added fluorine atom in amorphous TaN, mean of the supercells, without zero-point correction | RPBE on rescaled r2SCAN geometries (remark: not checked against measurements; a learned potential made the glass) | solution energy at the most stable site (per atom, from F2 gas) -3.30 eV
added oxygen atom in amorphous WSi2, single-cell value, strongest binding site, Si neighbor distances 1.70/1.75/1.91 Å, w/o ZPE | PBEsol on rescaled r2SCAN geometries (remark: not checked against measurements; a learned potential made the glass) | solution energy at the most stable site (per atom, from triplet O2 gas) -2.83 eV
added oxygen atom in amorphous Ru50Ta50, most favorable site in a single supercell, 2.04, 2.10, 2.11 and 2.13 Å from nearby Ta atoms, zero-point energy not included | PBEsol on rescaled r2SCAN geometries (remark: not checked against measurements; a learned potential made the glass) | solution energy at the most stable site (per atom, from triplet O2 gas) -3.38 eV